Q: What does optB86b-vdW give for monoclinic YCuSnSe2S (Cc) (-1.2% biaxial strain in the (100) plane)?
A: The calculated band gap is 1.28 eV.

Task: estimate the r²SCAN result for tetragonal Au2InSn (I-4m2).
Answer: resistivity times mean free path, ρλ (in the basal plane) 10.67 10⁻¹⁶ Ω m² and resistivity times mean free path, ρλ (along c) 10.66 10⁻¹⁶ Ω m²

Task: estimate the SevenNet-0 (machine-learned potential) result for NbW3 (Immm).
Answer: formation energy -0.17 eV per atom

Q: What does r²SCAN give for orthorhombic W2Co3Al (Cmmm) (-1.2% biaxial strain in the (001) plane)?
A: The density of states within about 0.2 eV of the Fermi level is 0.679 states/eV per atom, the energy relative to the unstrained cell is 5.573 meV/atom and the mean in-plane stress, positive in tension is -5.843 GPa.

Q: What does r²SCAN give for orthorhombic TaRuPtNi (Pmmm)?
A: The phonon-limited resistivity at 300 K is 21.4 μΩ cm.

Task: estimate the r²SCAN result for orthorhombic Sr2SnBi2 (Cmc2_1).
Answer: formation energy -0.76 eV per atom

Q: What does r²SCAN give for Cs2KH6N3 (Cm) (remark: doubtful: the cell and its end members may not have kept one structure)?
A: The energy of mixing from CsH2N and KH2N in the Cm structure is 3.852 meV/atom.

Q: What does PET-MAD-S 1.6+D3(BJ) (machine-learned potential) give for rhombohedral La3Se2SF3 (R32) (remark: without LO-TO splitting)?
A: The highest zone-center phonon is 337 cm⁻¹.